{"formula": "Br-Si(100)(2×1) with one Si-Br bond on each dimer atom", "case": "recoil ejection of Si from the surface, θ = 0° kick along the outward normal to Si, 17.93 eV, anchored by 4 Si-Si bonds, 3.31 Å below the highest atom, 1.18 nm² cell, 0 K, single trajectory", "xc": "r2SCAN molecular dynamics", "peak retarding force on the recoiling silicon atom [eV/Å]": 6.49, "vertical distance risen by Si at the point of strongest force [angstrom]": 2.66, "polar ejection angle θ as the Si clears the surface [deg]": 42, "E_∥ of Si as it clears the surface [eV]": 1.30, "slab kinetic energy as the Si atom clears the surface [eV]": 2.12, "greatest atomic displacement in the substrate at the instant the recoiling Si escapes [angstrom]": 1.35}